* SrTi3Bi4 in Fmmm: r2SCAN+rVV10 ε″ (interband, 3 eV) 14, ε″ (interband, 5 eV) 10
* Sr3Ni4Cu4 in I-43m: DFT (r2SCAN) ε″ (interband, 0.5 eV) 27, ε″ (interband, 0.75 eV) 60, ε″ (interband, 1 eV) 64, ε″ (interband, 1.25 eV) 45, ε″ (interband, 1.5 eV) 24, ε″ (interband, 2 eV) 16
* Sc6NiGe2 in P-62m: DFT (r2SCAN) ε″ (interband, 3 eV) 11, ε″ (interband, 5 eV) 8.4
* BaLa2Zn6 in P6/mmm: DFT (r2SCAN) ε″ (interband, 0.5 eV) 79, ε″ (interband, 0.75 eV) 44, ε″ (interband, 1 eV) 36, ε″ (interband, 1.25 eV) 31, ε″ (interband, 1.5 eV) 21, ε″ (interband, 2 eV) 14
* LaYCo4P4 in P4/mmm: DFT (r2SCAN) ε″ (interband, 0.5 eV) 53, ε″ (interband, 0.75 eV) 32, ε″ (interband, 1 eV) 21, ε″ (interband, 1.25 eV) 16, ε″ (interband, 1.5 eV) 15, ε″ (interband, 2 eV) 13
* LaScZrIr2 in I-4m2: DFT (r2SCAN) ε″ (interband, 3 eV) 16, ε″ (interband, 5 eV) 12
* CaCu2Zn2 in I4/mmm: DFT (r2SCAN) ε″ (interband, 0.5 eV) 71, ε″ (interband, 0.75 eV) 60, ε″ (interband, 1 eV) 46, ε″ (interband, 1.25 eV) 33, ε″ (interband, 1.5 eV) 16, ε″ (interband, 2 eV) 7.6
* Y3AgIn5 in P-62m: DFT (r2SCAN) ε″ (interband, 3 eV) 15, ε″ (interband, 5 eV) 5.8
* Er5Au2Bi in I4/mcm: DFT (r2SCAN) ε″ (interband, 3 eV) 8.7, ε″ (interband, 5 eV) 7.1
* K2RhBr2Cl4 in I4/mmm: r2SCAN+rVV10 ε″ (interband, 3 eV) 5.6, ε″ (interband, 5 eV) 3.0
* VRuRh6 in P4/mmm: DFT (r2SCAN) ε″ (interband, 3 eV) 19, ε″ (interband, 5 eV) 4.8
* Ti4CuGa in Cmmm: DFT (r2SCAN) ε″ (interband, 0.5 eV) 23, ε″ (interband, 0.75 eV) 21, ε″ (interband, 1 eV) 30, ε″ (interband, 1.25 eV) 28, ε″ (interband, 1.5 eV) 28, ε″ (interband, 2 eV) 25
* AgTaSe3 in Cmcm: DFT (r2SCAN) ε″ (interband, 0.5 eV) 4.2, ε″ (interband, 0.75 eV) 4.0, ε″ (interband, 1 eV) 3.3, ε″ (interband, 1.25 eV) 3.5, ε″ (interband, 1.5 eV) 4.2, ε″ (interband, 2 eV) 7.1
* RhPt3B2 in Pm: DFT (r2SCAN) ε″ (interband, 3 eV) 11, ε″ (interband, 5 eV) 10
* Ni4AuIn in F-43m: DFT (r2SCAN) ε″ (interband, 0.5 eV) 79, ε″ (interband, 0.75 eV) 41, ε″ (interband, 1 eV) 33, ε″ (interband, 1.25 eV) 29, ε″ (interband, 1.5 eV) 25, ε″ (interband, 2 eV) 16
* Mg14AgAl in P4/mmm: DFT (r2SCAN) ε″ (interband, 0.5 eV) 150, ε″ (interband, 0.75 eV) 88, ε″ (interband, 1 eV) 47, ε″ (interband, 1.25 eV) 32, ε″ (interband, 1.5 eV) 25, ε″ (interband, 2 eV) 9.0
* YSc2In in I-4m2: DFT (r2SCAN) ε″ (interband, 3 eV) 9.7, ε″ (interband, 5 eV) 8.0
* CaY2AgAu2Al3 in Amm2: DFT (r2SCAN) ε″ (interband, 3 eV) 12, ε″ (interband, 5 eV) 6.1
* Pd8CuSi2 in C2/m: DFT (r2SCAN) ε″ (interband, 0.5 eV) 71, ε″ (interband, 0.75 eV) 47, ε″ (interband, 1 eV) 32, ε″ (interband, 1.25 eV) 27, ε″ (interband, 1.5 eV) 24, ε″ (interband, 2 eV) 16
* CoPt6Zn in P4/mmm: DFT (r2SCAN) ε″ (interband, 3 eV) 14, ε″ (interband, 5 eV) 4.9
* ZnGeAsP in R3m: DFT (r2SCAN) ε″ (interband, 0.5 eV) 2.5, ε″ (interband, 0.75 eV) 1.7, ε″ (interband, 1 eV) 2.3, ε″ (interband, 1.25 eV) 4.8, ε″ (interband, 1.5 eV) 5.2, ε″ (interband, 2 eV) 6.1
* Ba6Ag5Ge in Immm: DFT (r2SCAN) ε″ (interband, 3 eV) 8.9, ε″ (interband, 5 eV) 5.0
* Th11Ru12C18 in I-43m: DFT (r2SCAN) ε″ (interband, 3 eV) 13, ε″ (interband, 5 eV) 8.9
* CaAu4Al2 in I4/mmm: DFT (r2SCAN) ε″ (interband, 0.5 eV) 74, ε″ (interband, 0.75 eV) 49, ε″ (interband, 1 eV) 40, ε″ (interband, 1.25 eV) 29, ε″ (interband, 1.5 eV) 27, ε″ (interband, 2 eV) 18
* LaMg12 in I4/mmm: DFT (r2SCAN) ε″ (interband, 3 eV) 7.0, ε″ (interband, 5 eV) 1.2
* Sc2GaAl3 in Fmmm: DFT (r2SCAN) ε″ (interband, 0.5 eV) 26, ε″ (interband, 0.75 eV) 27, ε″ (interband, 1 eV) 29, ε″ (interband, 1.25 eV) 28, ε″ (interband, 1.5 eV) 27, ε″ (interband, 2 eV) 19
* Zn7Al3 in C2/m: DFT (r2SCAN) ε″ (interband, 3 eV) 11, ε″ (interband, 5 eV) 1.4
* Ta10Al6B in P-31m: DFT (r2SCAN) ε″ (interband, 0.5 eV) 59, ε″ (interband, 0.75 eV) 44, ε″ (interband, 1 eV) 30, ε″ (interband, 1.25 eV) 26, ε″ (interband, 1.5 eV) 26, ε″ (interband, 2 eV) 26
* PuPd in Pnma: DFT (r2SCAN) ε″ (interband, 3 eV) 12, ε″ (interband, 5 eV) 7.9
* Pd5AuP in P4/mmm: DFT (r2SCAN) ε″ (interband, 3 eV) 13, ε″ (interband, 5 eV) 4.9
* Ti5Ni4Ir in P4/mmm: DFT (r2SCAN) ε″ (interband, 0.5 eV) 90, ε″ (interband, 0.75 eV) 64, ε″ (interband, 1 eV) 36, ε″ (interband, 1.25 eV) 22, ε″ (interband, 1.5 eV) 17, ε″ (interband, 2 eV) 11
* Ni3AsSe in Pmc2_1: DFT (r2SCAN) ε″ (interband, 3 eV) 11, ε″ (interband, 5 eV) 5.5